Calculated properties

Formula & Case & Functional & Remark & ΔBE (Hf 4f, same atom, with defect minus without) [eV] & Hf 4f binding-energy shift excluding final-state screening, vs. the same atom with no defect [eV] & Core-hole screening contribution to the Hf 4f shift with respect to the same atom in the absence of the defect [eV] \\
\hline
amorphous HfO2 on amorphous SiO2 & Hf atom (bonded to 5 O at 1.96 to 2.28 Å and 2 H at 2.00 to 2.33 Å; bonded to the added H; 1.5 Å into the amorphous HfO2 from the interface) at an O vacancy with added 2 H (charge 0; 0.6 Å into the amorphous HfO2 from the interface) in a stack & PBEsol ΔSCF on HSE06 geometries & atoms' shifts narrowly missed their lab check; one small model of the interface; includes a wider rearrangement of the stack; the frozen core made Hf's shifts 21% too large in test molecules & 0.12 & 0.28 & -0.16 \\